Calculated properties

Formula & Symmetry & Theory & Remark & Net moment [μB/atom] \\
\hline
B3 calcium telluride & - & r2SCAN meta-GGA & - & 0.0 \\
TmSbO4 & P-1 & r2SCAN meta-GGA & 4f moments left out & 0.0 \\
terbium copper oxide Tb$_3$CuO$_6$ & P-1, no. 2 & r2SCAN+U & 4f moments left out & 0.0 \\
strontium tin nitride Sr$_4$SnN$_4$ & C2/c, no. 15 & r2SCAN meta-GGA & - & 0.0 \\
zinc manganese chromium sulfide ZnMnCr$_4$S$_8$ & F-43m, no. 216 & r2SCAN meta-GGA & - & 0.5 \\
strontium magnesium gallium nitride SrMg$_2$Ga$_2$N$_4$ & Cm, no. 8 & r2SCAN meta-GGA & - & 0.0 \\
TeSe2 & C2 & r2SCAN+rVV10 & - & 0.0 \\
magnesium gallium tin arsenide MgGa$_2$SnAs$_4$ & I-42m, no. 121 & HSEsol & - & 0.0 \\
GST124 & R-3m, no. 166 & HSE06+D3 & - & 0.0 \\
LiInSi$_2$O$_6$ & C2/c, no. 15 & HSE06 hybrid DFT & - & 0.0 \\
PdCu$_5$Al$_2$ intermetallic & P4/mmm, no. 123 & r2SCAN meta-GGA & - & 0.0 \\
strontium chromium fluoride SrCrF$_4$ & I4/mcm, no. 140 & r2SCAN+U & the magnetic order is undecided & 0.7 \\
BGO (bismuth germanate) & - & HSE06 hybrid DFT & - & 0.0 \\
barium copper oxide BaCu$_2$O$_2$ & I4$_1$/amd, no. 141 & r2SCAN+U & - & 0.0 \\
AuCu3-type YSn3 & Pm-3m & r2SCAN meta-GGA & - & 0.0 \\
Ba$_3$OTe$_2$ & P4/nmm, no. 129 & r2SCAN meta-GGA & - & 0.0 \\